{"formula": "TlSr2Al2F11", "sg": "I4/mmm, tetragonal", "xc": "DFT-r2SCAN", "shortest Al–F bond length [Å]": 1.79, "shortest Sr–F bond length [Å]": 2.62, "shortest Tl–F bond length [Å]": 2.92}
{"formula": "BaPtSn", "sg": "P213, cubic", "xc": "DFT-r2SCAN", "shortest Pt–Sn bond length [Å]": 2.59, "shortest Ba–Pt bond length [Å]": 3.28}
{"formula": "Cs3In2Br9", "sg": "P63/mmc", "xc": "r²SCAN+rVV10", "shortest In–Br bond length [Å]": 2.59, "shortest Cs–Br bond length [Å]": 3.83}
{"formula": "Au3As", "sg": "Pmmn, orthorhombic", "xc": "DFT-r2SCAN", "shortest Au–As bond length [Å]": 2.52}
{"formula": "MgIr2Sn", "sg": "P4/mmm, tetragonal", "xc": "DFT-r2SCAN", "shortest Ir–Sn bond length [Å]": 2.75, "shortest Mg–Ir bond length [Å]": 2.75}
{"formula": "MgTaCo2", "sg": "P4/mmm, tetragonal", "xc": "DFT-r2SCAN", "shortest Ta–Co bond length [Å]": 2.56, "shortest Mg–Co bond length [Å]": 2.78}
{"formula": "Zr2TiNi4As4", "sg": "Pm", "xc": "DFT-r2SCAN", "shortest Ni–As bond length [Å]": 2.36, "shortest Ti–As bond length [Å]": 2.50, "shortest Zr–Ni bond length [Å]": 2.72}
{"formula": "Ni4PtCu4", "sg": "I4/mmm", "xc": "DFT-r2SCAN", "nearest-neighbour Ni–Ni distance [Å]": 2.47, "nearest-neighbour Cu–Cu distance [Å]": 2.50, "shortest Pt–Cu bond length [Å]": 2.56}
{"formula": "CaScS2F", "sg": "P4/nmm, tetragonal", "xc": "DFT-r2SCAN", "shortest Ca–F bond length [Å]": 2.31, "shortest Sc–S bond length [Å]": 2.33}
{"formula": "KNd(SO4)2·H2O", "sg": "P21/c, monoclinic", "xc": "DFT-r2SCAN", "shortest H–O bond length [Å]": 0.97, "shortest S–O bond length [Å]": 1.47, "shortest Nd–O bond length [Å]": 2.41, "shortest K–O bond length [Å]": 2.78}
{"formula": "KLu(CO3)2", "sg": "C2/c, monoclinic", "xc": "DFT-r2SCAN", "shortest C–O bond length [Å]": 1.26, "shortest Lu–O bond length [Å]": 2.23, "shortest K–O bond length [Å]": 2.76}
{"formula": "Ho5Si3B", "sg": "P63/mcm", "xc": "DFT-r2SCAN", "shortest Ho–B bond length [Å]": 2.57, "shortest Ho–Si bond length [Å]": 2.95}
{"formula": "CrTiMoO6", "sg": "P42nm", "xc": "r²SCAN+U", "shortest Ti–O bond length [Å]": 1.91, "shortest Mo–O bond length [Å]": 1.93, "shortest Cr–O bond length [Å]": 1.96}
{"formula": "Ba6RhPdIn", "sg": "P312, trigonal", "xc": "DFT-r2SCAN", "shortest Ba–Rh bond length [Å]": 3.07, "shortest Ba–Pd bond length [Å]": 3.18, "shortest Ba–In bond length [Å]": 3.59}
{"formula": "AgPd3Se6", "sg": "P21/m, monoclinic", "xc": "DFT-r2SCAN", "nearest-neighbour Se–Se distance [Å]": 2.40, "shortest Pd–Se bond length [Å]": 2.44, "shortest Ag–Se bond length [Å]": 2.63}
{"formula": "Ti3V2Ge3", "sg": "P63/mcm, hexagonal", "xc": "DFT-r2SCAN", "nearest-neighbour V–V distance [Å]": 2.53, "shortest Ti–Ge bond length [Å]": 2.56}
{"formula": "Rb2Ce3S6", "sg": "C2/m, monoclinic", "xc": "r²SCAN+rVV10", "shortest Ce–S bond length [Å]": 2.80, "shortest Rb–S bond length [Å]": 3.37}
{"formula": "Ca2EuP2", "sg": "P-3m1, trigonal", "xc": "r²SCAN+rVV10", "shortest Ca–P bond length [Å]": 2.81, "shortest Eu–P bond length [Å]": 3.18}
{"formula": "BaSn2Bi2", "sg": "R-3m, rhombohedral", "xc": "r²SCAN+rVV10", "shortest Sn–Bi bond length [Å]": 3.05, "shortest Ba–Bi bond length [Å]": 3.52}
{"formula": "La3Sc2S7", "sg": "Cm, monoclinic", "xc": "DFT-r2SCAN", "shortest Sc–S bond length [Å]": 2.53, "shortest La–S bond length [Å]": 2.82}
{"formula": "Sc3Ni2Ga7", "sg": "Cmmm, orthorhombic", "xc": "DFT-r2SCAN", "shortest Ni–Ga bond length [Å]": 2.28, "shortest Sc–Ga bond length [Å]": 2.82}
{"formula": "LiPuSbS4", "sg": "Imma, orthorhombic", "xc": "r²SCAN+rVV10", "shortest Li–S bond length [Å]": 2.51, "shortest Pu–S bond length [Å]": 2.67, "shortest Sb–S bond length [Å]": 2.73}
{"formula": "RbPuTe2", "sg": "R-3m, rhombohedral", "xc": "r²SCAN+rVV10", "shortest Pu–Te bond length [Å]": 3.16, "shortest Rb–Te bond length [Å]": 3.64}
{"formula": "FrAlCl4", "sg": "Pnma, orthorhombic", "xc": "r²SCAN+rVV10", "shortest Al–Cl bond length [Å]": 2.14, "shortest Fr–Cl bond length [Å]": 3.58}